Computed values

We ran DFT-HSE06 on Ag2CuGa2 [I4mm, tetragonal] and found that its computed electronic band gap is 0.0 eV.

When a two-dimensional crystal of As5P (biaxially strained in plane by +3%) is calculated with DFT-PBEsol, the lowest optical-branch frequency at the BZ center (negative for an imaginary mode) is 23.58 cm⁻¹.

When Pt2FeNi2Si2 [C2/m, monoclinic] (parallel magnetic moments) is calculated with DFT-PBEsol, the total magnetic moment per atom is 0.3 Bohr magnetons per atom.

We ran HSE06@PBE on caesium lead triiodide (CsPbI3) [Cmcm, orthorhombic] and found that its computed electronic band gap is 3.0 eV.

When magnesium pyrovanadate (Mg2V2O7) [C2/m, monoclinic] is calculated with DFT-r2SCAN, the S-wave velocity of the polycrystalline material is 3.825 km/s and the θD^el is 557.0 K.

When Ge4Se3Te [Pm, monoclinic] is calculated with optPBE-vdW, the V/N is 27 A^3/atom.

When C8H8N2O2 [C2/c] (at 3 GPa) is calculated with HSE06+D3(BJ), the conduction-band effective mass is 1.52 m_0.

We ran DFT-HSE06 on InGa3Al4Sb8 [R3m, rhombohedral] and found that its computed electronic band gap is 0.9 eV.

When silver yttrium double molybdate (YAgMo2O8) [P-3m1, trigonal] is calculated with DFT-PBEsol (remark: without LO-TO splitting), the highest Γ-point phonon frequency is 962 cm⁻¹.

When Ti3MoGa2 [Cmmm, orthorhombic] is calculated with SevenNet-l3i5 (machine-learned potential), the V/N is 16 A^3/atom.

We ran TM on MgTiN2 [I41/amd, tetragonal] and found that its DOS near EF (about ±0.2 eV) is 0.020 states/eV per atom.

We ran PBEsol+DMFT on W2VS3Se3 [Cm, monoclinic] ((100) biaxial strain, ε = -1.5%) and found that its computed electronic band gap is 0.0 eV.